compound & space group & system & functional & substitutional energy [eV] \\
\hline
Te & P3$_1$21, No. 152 & I on a lattice site, 1 in 27 & SevenNet-l3i5 (machine-learned potential) & -0.15 \\